L12 AuCu3 in Pm-3m, Be replacing Au, 1 in 8 / r²SCAN+SOC (remark: doubtful: it includes the strain energy of another functional's geometry) / substitutional energy: 0.6 eV
TiCoAl in I4mm / HISS / calculated energy gap: 0.0 eV
SnPtO4 in I41md, (110) surface, 9.3 Å film / r2SCAN meta-GGA / specific surface energy: 1.8 J m-2
SrNiCuSi in P-6m2, neutral O interstitial, 32-atom cell / r2SCAN meta-GGA / maximum host-atom displacement: 0.416 Å